Calculated properties

orthorhombic PdIrO4 (Cmmm), +1.5% isotropic strain within the (001) plane; r2SCAN; softest optical mode frequency at q = 0 (negative if unstable): -63.92 cm-1